Simulation summary

Compound, Symmetry, Functional, Remark, Electronic density of states near the Fermi level (within about 0.2 eV) [states/eV per atom]
Sc3AgAl2, P4/mmm, r2SCAN meta-GGA, doubtful, 0.592